Computed values

Compound	Space group	Case	Functional	Remark	Result
a-In-Zn-O (cation ratio In:Zn = 1:2)	-	Zn atom (bonded to 4 O; to 5 O without the defect; 3.80 Å from the defect) at interstitial H (charge -1; as a hydroxyl; nearest metals Zn at 2.4 Å, Zn at 2.4 Å, In at 2.6 Å, In at 2.7 Å and Zn at 2.7 Å)	LAK on r2SCAN geometries	such values missed their lab check; a learned potential made the glass; it may ionize in a larger cell; metals trap two of the electrons, and in HSE06 such forms are almost never as stable as charge +1; includes a lasting rearrangement of the glass	⁶⁷Zn quadrupolar coupling constant C_Q 24.1 MHz
fluorinated monoclinic ZrO2(001), with 7.5 bridging F per nm², after replacing 2.8 O per nm² by 2 F each	-	simulation cell with a 1.07 nm² cross-section parallel to the surface	HSE06//r2SCAN+rVV10	a rebuilt layer, which a real surface needn't reach	energy of the highest occupied electronic state in the slab's upper half, with the vacuum level at zero -10.07 eV; E_CBM − E_vac for the slab's top half -4.43 eV
rearranged amorphous InGaZnO4 with OH, then modified by adding 6.9 HCl per nm²	-	recoil ejection of ZnCl2 from the surface, entire ZnCl2 fragment knocked perpendicularly away from the surface, initially held by 2 Zn–Cl bonds with its Zn atom 2.13 Å lower than the highest atom, lateral cell area 1.16 nm², 0 K	r2SCAN	a learned potential made the glass	mean length of its Zn–Cl bonds with the surface prior to the kick 2.38 Å; mean Zn-Cl bond length within the group before the kick 2.21 Å; net Bader charge on the group before the kick -0.15 e; pre-kick Bader charge of the kicked Zn 1.15 e; mean partial charge from Bader analysis on the chlorine attached to it before momentum transfer -0.64 e
HfZrO4	Pc	W on Hf's site next to interstitial O, polar orthorhombic phase, Hf and Zr in alternate (001) planes, charge +1, spin 1/2, about C1 symmetry, nucleus: O with 2 Zr at 2.02 to 2.16 Å and 1 Hf at 2.09 Å, 2.48 Å from the atom with the most spin	r2SCAN on HSE06 geometries	this charge is never the stable one; in a test radical the isotropic part was over 25% off the all-electron value	a_iso(¹⁷O) -6.01 MHz; ¹⁷O anisotropic HFCC A_aniso (A∥ = A_iso + 2A_aniso) -5.17 MHz
BN	F-43m	S migration by the interstitial mechanism, path: the lowest for long-range travel, charge +2	r2SCAN	a change of spin could lower the barrier; a rival form or path lies close; not checked against measurements	energy barrier to migration with the cell volume changed hydrostatically by -1.5% 4.842 eV; energy barrier to migration with the cell volume changed hydrostatically by +1.5% 4.888 eV; diffusion barrier with -2% equibiaxial strain applied in the (001) plane (most favourable orientation) 5.072 eV; diffusion barrier with +2% equibiaxial strain applied in the (001) plane (most favourable orientation) 4.719 eV; diffusion barrier for the most favourable orientation under uniaxial [110] loading, strain -1% 4.906 eV; diffusion barrier for the most favourable orientation under uniaxial [110] loading, strain +1% 4.833 eV
non-crystalline In2O3	-	In atom (bonded to 5 O and 1 H; to 6 O without the defect; 1.95 Å from the defect) at an O vacancy holding one H (charge +1; as H on metal; the missing O was bonded to 3 In; nearest metals In at 2.1 Å, In at 2.2 Å, In at 2.3 Å, In at 3.1 Å and In at 3.2 Å)	r2SCAN	not checked against measurements; a learned potential made the glass; without the cell's charged background, about 0.2 eV higher per unit of positive charge; with the core hole its sign may differ	In 1s binding energy shift in the initial-state approximation, relative to the In mean in the pristine film 0.14 eV; initial-state indium 1s core-electron binding energy minus that of the same atom without the defect 0.34 eV
an N vacancy near the interface of Si3N4 on Si(111)	-	2.4 Å into the amorphous Si3N4 from interface 1, at a site bonded to 3 Si	r2SCAN	one site in one model; the defect moves or rebonds away from this site; the same calculation in HSE06 missed its lab check	effective correlation energy U for defect charge q = 0 -2.56 eV
4H-SiC	P63mc	Ge on Si's site next to Mg on Si's site, on the hexagonal site of Si and the quasi-cubic site of Si, net spin 3 μB at charge +1 and 2 μB at charge 0	DD-r2SCAN	the pair isn't bound at some charges	(+/0) defect level above the top of the valence band 0.47 eV; donor ionization energy (+/0) 3.03 eV
gallium arsenide	-	vacancy-oxygen pair (Vac_Ga–O_As), net magnetization 1 μB (q = -1), 0 μB (q = -2)	HISS	such values missed their lab check	emission FWHM at 0 K for electron capture in charge state -1 0.18 eV; free-to-bound emission linewidth at 0 K (hole capture in charge state -2) 0.09 eV
cubic nickel	No. 225	close-packed B-type step (triangular microfacet) on the (111) surface, stepped (331) face without reconstruction, monolayer steps, 5.0 Å terrace width, 9-coordinate Ni atom counting bonds up to 2.94 Å	PBEsol	-	outward relaxation perpendicular to the vicinal surface relative to the bulk-terminated position -0.01 Å; average change from bulk in the lengths of bonds to neighboring atoms -0.8 %; centre of the occupied d band (ε_d − E_F) -1.85 eV; on-site magnetic moment m 0.71 Bohr magnetons
reaction Ru(cymene)(tmm)* → Ru(cyclo[C(C(CH3)2)CHCHC(CH3)CHCH])(tmm)* + H* on Ru(0001) precovered with 10.1 H per nm²	-	1.59 nm² cell, cymene: p-cymene, tmm: trimethylenemethane	harmonic transition-state theory on r2SCAN+rVV10//rev-vdW-DF2	the same calculation in rev-vdW-DF2 missed its lab check on clean surfaces' barriers; the search may have missed a lower arrangement of the layer; may be too fast, as any rise to the separated fragments isn't counted	log10 of the forward rate constant in s⁻¹ at 200 °C 12.1; log10 of the forward rate constant in s⁻¹ at 300 °C 12.2; log10 of the forward rate constant in s⁻¹ at 400 °C 12.3
polar orthorhombic (Pca21) ZrO2 with Mg on 6.25% of the cation sites and Mo on 6.25% of the cation sites	-	zero stress, single Zr28Mg2Mo2O64 SQS, single domain, axis 1 ∥ long axis, axis 3 ∥ P (fluorite reference)	PBEsol	not checked against measurements	stiffness tensor element c11 307 GPa; stiffness tensor element c22 347 GPa; stiffness tensor element c33 343 GPa; stiffness tensor element c23 114 GPa; stiffness tensor element c13 88 GPa; stiffness tensor element c12 118 GPa
a-In-Ga-O (cation ratio In:Ga = 3:1)	-	O atom (bonded to 2 In and 2 Ga; 3.87 Å from the defect) at interstitial H (charge +1; as a hydroxyl; nearest metals Ga at 2.2 Å, In at 2.6 Å, In at 3.0 Å, Ga at 3.1 Å and In at 3.2 Å)	r2SCAN	such values missed their lab check; a learned potential made the glass	NQCC C_Q for ¹⁷O -2.25 MHz; EFG asymmetry parameter η 0.88
WCl6_ad on the Si-terminated (112) facet of tetragonal WSi2 in the presence of 14.5 preadsorbed silicon atoms per nm²	-	1.24 nm² of surface per periodic cell	rev-vdW-DF2	the layer rearranges into a lower form than its reference; an adsorbed state may be short-lived; the search may have missed a lower arrangement of the layer	q_Bader(ads) -1.23 e; work function change upon adsorption, ΔΦ 0.67 eV; largest harmonic frequency of the adsorbed species 382 cm⁻¹
cubic yttrium oxide	-	nitrogen-calcium pair (N_O–Ca_Y), charge -1, spin 1/2, on the Y site with 6 O at a mean 2.28 Å, about C1 symmetry, nucleus: Y with 5 O at 2.25 to 2.37 Å and 1 N at 2.30 Å, 2.3 Å from the atom with the most spin	PBEsol on HSE06 geometries	the isotropic part lacks core polarization	⁸⁹Y isotropic hyperfine coupling constant 6.82 MHz; anisotropic ⁸⁹Y hyperfine parameter b (A∥ = a + 2b) -0.37 MHz
gaseous SnCl2(SMe2)	-	name: dichloro(dimethyl sulfide)tin	binary-encounter-Bethe (BEB) theory on G0W0 levels//ωB97X-D3(BJ)	not checked against measurements	total ionisation cross section σ_ion for 10 eV electrons 0.242 Å²; total ionisation cross section σ_ion for 12 eV electrons 1.43 Å²; total ionisation cross section σ_ion for 15 eV electrons 4.50 Å²; total ionisation cross section σ_ion for 20 eV electrons 9.78 Å²; total ionisation cross section σ_ion for 30 eV electrons 16.6 Å²; total ionisation cross section σ_ion for 50 eV electrons 21.3 Å²
orthorhombic titanium disilicide	No. 70	freestanding (111) thin film (t = 1.24 nm), shortest axis a, longest axis c, slab of 20 atomic planes terminated by Si on both sides, cut 0.28 Å above the next Si plane, top face carrying an ordered N layer at 4.4 atoms nm⁻², at 300 K with current in the [1-10] direction	PBEsol on rescaled r2SCAN geometries	not checked against measurements	ballistic electrical conductance per unit transverse length 6.25 G₀/nm; conductance per unit cross-section in the ballistic limit 0.392 ×10¹⁵ S/m²; per-area ballistic conductance ratio (G/A)/(G/A)_bulk 0.628; σ/σ_bulk in the constant relaxation time approximation with τ = τ_bulk 0.312
an N vacancy with added 2 F near the interface of Si3N4 on the polar faces of Al0.25Ga0.75N	-	1.4 Å into the Al0.25Ga0.75N from interface 1, the metal face, (0001), of Al0.25Ga0.75N against Si3N4	HISS	one site in one model; a metastable level in HSE06; the same calculation in HSE06 missed its lab check	defect transition level (+1/0) above E_V of Al0.25Ga0.75N 4.07 eV; defect transition level (0/-1) above E_V of Al0.25Ga0.75N 3.18 eV
(0001) face of wurtzite-structure ZnO after hydroxylation, carrying 5.6 OH bridges per nm²	-	Br atom (in Br3Sn; bonded to Sn, and to Zn of the surface; one of 2 alike) of the adsorbed product of the step O-H* + SnBr4 → O-SnBr3* + HBr, coverage = 0.92/nm2	r2SCAN ΔSCF on r2SCAN+rVV10 geometries	its lab check passed, but had no case like this; the slab has an unscreened polarization field; the slab's own field lowers the top's lines by roughly 0.2 eV against the substrate's; the product may have lower forms	Br 3d5/2 binding energy (referenced to the vacuum level of the adsorbate-free surface, calibrated to one measured line) 72.16 eV
gallium nitride	-	interstitial iron atom (Fe_i), defect conc. 1E20/cm3, q = +2, 4 unpaired e⁻, excl. free-carrier scattering	r2SCAN + T-matrix and Boltzmann transport	this method missed its lab check on dopants that give free carriers; the defect's scattering is probably a little low; leaves out scattering by the defect's spin or reorientation	avg. phonon-defect scattering rate (ΔIFC only, f = 1 THz) 0.14 ns⁻¹; avg. phonon-defect scattering rate (ΔIFC only, f = 1.5 THz) 0.88 ns⁻¹; avg. phonon-defect scattering rate (ΔIFC only, f = 2 THz) 3.8 ns⁻¹; avg. phonon-defect scattering rate (ΔIFC only, f = 3 THz) 45 ns⁻¹; avg. phonon-defect scattering rate (ΔIFC only, f = 4 THz) 160 ns⁻¹; avg. phonon-defect scattering rate (ΔIFC only, f = 6 THz) 120 ns⁻¹
HfF4(100)	-	reaction Hf(acnac)3* + F* → Hf vacancy + HfF(acnac)3(g) (acnac = 4-iminopent-2-en-2-olate) at a top Hf atom (originally bonded to 6 F), simulation cell with a 1.52 nm² cross-section parallel to the surface	ωB97M-V//r2SCAN+rVV10	not checked against measurements; a state may be metastable	desorption energy (E_des) of the etch product 3.66 eV
a-Ga-Zn-O (cation ratio Ga:Zn = 5:1)	-	O atom (bonded to 3 Ga; to 2 Ga without the defect; 3.24 Å from the defect) at interstitial H (charge +1; as a hydroxyl; nearest metals Ga at 2.5 Å, Ga at 2.6 Å, Ga at 2.6 Å, Ga at 2.7 Å and Ga at 3.3 Å)	HSE06 on r2SCAN geometries	such values missed their lab check; a learned potential made the glass; includes a lasting rearrangement of the glass	NQCC C_Q for ¹⁷O 5.85 MHz
hydroxylated (0001) slab of hexagonal La2O3 bearing 10.0 OH per square nanometer of surface	-	reaction O-La(C5H5)2* + H2O → O-La(C5H5)(OH)* + CpH (co-reactant's ligand exchange; following O-H* + LaCp3 → O-La(C5H5)2* + CpH; the grafted La is bonded to one O and two OH of the surface), cell cross-section 1.20 nm² parallel to the surface	HSE06-D3(BJ)//r2SCAN+rVV10	r2SCAN+rVV10 missed its lab check on barriers; the barrier may be largely the molecule's release from another site; the reference surface relaxed to a lower form; the surface rearranged as it relaxed	barrier height referenced to the adsorbed state 0.98 eV; E_TS relative to separated reactants 0.05 eV; reverse barrier from the adsorbed products 0.38 eV; overall barrier height, largest energy difference between any state and a later, higher one, counting desorption 1.26 eV
Ga vacancy near the interface between HfO2 and GaN(0001)	-	4.2 Å into the GaN from interface 2, the N face, (000-1), of GaN against HfO2, at a site bonded to 4 N, Fermi level at the VBM of GaN, against α-Ga	HSE06	one site in one model; the defect moves or rebonds away from this site; includes a wider rearrangement of the stack; a hybrid's energy for a metal is a doubtful reference; not checked against measurements	defect formation energy in charge state +3 3.68 eV